Crystal; Symmetry; Case; Functional; Remark; Result
Sr2Y2O5; P4/mmm, No. 123; lattice fixed to that of Sr2Sc2O5; PBEsol; -; mean electron mass 0.38 electron masses
Mn3Ta5; P4/mmm, No. 123; -; MACE-MPA-0 (machine-learned potential); -; bulk modulus 260 GPa
HfSnS2Se2; P-3m1, No. 164; -; PET-OMat-S+D3(BJ) (machine-learned potential); -; "elastic constant C44 6.59 GPa; Poisson's ratio (Hill average) 0.262"
WHfSi3C5; P3m1; -; r²SCAN; -; computed band gap 0.00 eV
SnGe3; I-42d, No. 122; -; r²SCAN; -; volume 25.6 Å³ per atom
NaYAg2Cl6; R3, No. 146; at 6 GPa; GW (G0W0@HSE06); -; computed band gap 5.55 eV
ScAg2InS4; P2/m, No. 10; -; PBEsol; without LO-TO splitting; top optical phonon 381 cm⁻¹
Ag3SF2; Immm; -; PBEsol; -; computed band gap 0.00 eV
ZrTiPd2Si2; R3m, No. 160; biaxial ε_∥ = +2.4%, (11-20) plane; r²SCAN-L; -; "hole mass (harmonic mean over directions) 0.709 m_e; median energy of the optical transitions 2.493 eV; energy relative to the unstrained cell 14.30 meV/atom; mean in-plane stress, positive in tension 5.262 GPa"
GeH4; C2/c, No. 15; -; RS-DDH; -; computed band gap 2.93 eV
FeBi6O12; R-3, No. 148; -; WC; -; net moment 0.16 μB per atom
TlTaO4; P2/c, No. 13; -; r²SCAN+rVV10; -; hole mass (harmonic mean over directions) 0.970 m_e
CsNa2As; R3m, No. 160; -; r²SCAN; -; energy of formation -0.49 eV per atom
K2ZrPoO6; P4/mmm, No. 123; P4/mmm ordered phase, 67% dissimilar pairs; r²SCAN; -; "density 5.586 g/cm³; mean distance to the nearest neighbour 2.211 Å"
CuSnS3; P21/m; -; r²SCAN+rVV10; -; "density 4.142 g/cm³; mean distance to the nearest neighbour 2.341 Å; lattice constant a 6.793 Å; lattice constant b 3.571 Å; lattice constant c 9.361 Å; β of the conventional cell 100.5 °"
Mg3Ga2O6; R3m, No. 160; lattice fixed to that of Mg3In2O6; HSE06; doubtful; hole mass (harmonic mean over directions) 2.775 m_e
ScTi2N3; P-3m1, No. 164; lattice fixed to that of ScHf2N3; HSE03; -; density of states within about 0.2 eV of the Fermi level 0.300 states/eV per atom
zinc-blende SiSn; -; +1.5% biaxial (111) strain at constant perpendicular cell length; r²SCAN; -; mean electron mass 0.13 electron masses
ZrRu6Si5; Cmmm, No. 65; -; PET-OMat-S (machine-learned potential); -; bulk modulus 232 GPa
V2SSe3; Pmn21, No. 31; biaxial ε_∥ = -1.5%, (001) plane; r²SCAN+rVV10; -; volume 19.7 Å³ per atom
C2H4P4; Cc; -; rVV10; -; "density 1.560 g/cm³; mean distance to the nearest neighbour 1.472 Å; lattice constant a 5.986 Å; lattice constant b 14.32 Å; lattice constant c 7.665 Å; β of the conventional cell 100.0 °"
N2Te3O2; C2/c; -; rev-vdW-DF2; doubtful; density of states within about 0.4 eV of the Fermi level 0.179 states/eV per atom
Hf2NbAl; Cmcm, No. 63; -; PET-OMat-S (machine-learned potential); -; "shear modulus (Hill average) 45.01 GPa; Young's modulus (Hill average) 119.7 GPa; Poisson's ratio (Hill average) 0.330; longitudinal speed of sound in a polycrystal 4.183 km/s; transverse speed of sound in a polycrystal 2.107 km/s; elastic Debye temperature 261.2 K"
Ag4Fe2Sn2Se7S; Pm, No. 6; at 2 GPa; PBEsol+SOC; -; "density of states within about 0.4 eV of the Fermi level 0.385 states/eV per atom; largest spin moment on one atom 3.124 μB; largest orbital moment on one atom, in size 0.110 μB"